DFT results

- rock-salt lead(II) selenide, Ru(Pb): r2SCAN+rVV10 closest ruthenium–selenium distance, charge state +3 2.55 Å, distance of the Ru atom from the lattice site, charge +3 0.00 Å, closest ruthenium–selenium distance, charge state +2 2.58 Å, distance of the Ru atom from the lattice site, charge +2 0.02 Å, closest ruthenium–selenium distance, charge state +1 2.57 Å, distance of the Ru atom from the lattice site, charge +1 0.04 Å